Simulation summary

At the harmonic transition-state theory on rev-vdW-DF2 level, the reaction Ru(C6H6)(chd)* → Ru(cyclo[CCHCHCHCHCH])(chd)* + H* on Ru(0001) precovered with 3.8 CO per nm² (1.59 nm² cell, chd: 1,3-cyclohexadiene) (remark: this method missed its lab check on clean surfaces' barriers; an adsorbate's ring lies on the surface, and has nearly left its metal) shows a log10 of the backward rate constant in s⁻¹ (300 °C, per site at unit coverages) of -14.9. According to harmonic transition-state theory on r2SCAN+rVV10//rev-vdW-DF2, the reaction Ir(C2H4)2(Cp)* + H* → Ir(C2H4)2* + CpH* on Ir(211) (remark: the same calculation in rev-vdW-DF2 missed its lab check on barriers; a lower path, on which other bonds change too, may exist; the path's real top is probably higher; only an estimate, as no saddle converged) has a log10 of the backward rate constant in s⁻¹ (300 °C, per site at unit coverages) of -8.3. According to harmonic transition-state theory on r2SCAN+rVV10//rev-vdW-DF2, the reaction Ni(tmeda)(CH3)Cl* → Ni(tmeda)Cl* + CH3* on Al-terminated Ni2Al3(10-11) (tmeda: tetramethylethylenediamine) (remark: the same calculation in rev-vdW-DF2 missed its lab check on barriers) has a log10 of the backward rate constant in s⁻¹ (300 °C, per site at unit coverages) of 2.0. At the harmonic transition-state theory on RPBE//rev-vdW-DF2 level, the reaction Ti(cyclo[CCHCHCHCH])(Cp)* → Ti(Cp)* + cyclo[CCHCHCHCH]* on Si/Ti-terminated C54-TiSi2(131) (axes a < b < c) (remark: the saddle has no imaginary mode on a rigid slab) shows a log10 of the backward rate constant in s⁻¹ (300 °C, per site at unit coverages) of 7.5. According to harmonic transition-state theory on optB88-vdW//rev-vdW-DF2, Rh(CH₂CHCH₂)(CO)₂* + O* → Rh(CO)₂* + CH₂CHCH₂O* on Rh(111) (remark: the same calculation in rev-vdW-DF2 missed its lab check on barriers; a ligand is bound by another atom than usual; the saddle is only one stage's, and another may be higher; DFT didn't follow the whole path) has a log10 of the backward rate constant in s⁻¹ (300 °C, per site at unit coverages) of 5.9. At the harmonic transition-state theory on RPBE//rev-vdW-DF2 level, the reaction MoO2Cl2* + Si* → MoO2Cl* + SiCl* on Si-terminated Mo3Si(110) precovered with 11.8 O per nm² (surface cell area 1.35 nm²) (remark: the surface itself rearranges; the layer rearranges into a higher form than its reference, and a lower one may exist; an adsorbed state may be short-lived; the layer has a lower arrangement that the search missed; the barrier may be too high, as the path starts above the reactants' lowest state) shows a log10 of the backward rate constant in s⁻¹ (300 °C, per site at unit coverages) of -32.4. According to harmonic transition-state theory on rev-vdW-DF2, the bond-breaking step MoOCl₄* → MoOCl₃* + Cl* on chlorine-precovered molybdenum (110), 8.0 Cl nm⁻² (surface cell area 1.12 nm²) (remark: this method missed its lab check on clean surfaces' barriers; the layer rearranges into a higher form than its reference, and a lower one may exist; only an estimate, as no saddle converged) has a log10 of the backward rate constant in s⁻¹ (300 °C, per site at unit coverages) of 10.1.